With HSE06 ΔSCF on r²SCAN geometries, we obtain for the Li_i-Ba_Hf complex in m-HfO2 (charge -1, atom: Ba with 8 O at 2.37 to 3.28 Å, part of the defect) (remark: such values missed their lab check, which had only other elements) a core-level Ba 3d binding-energy shift (relative to Ba on Hf's site at charge -2) of 0.38 eV.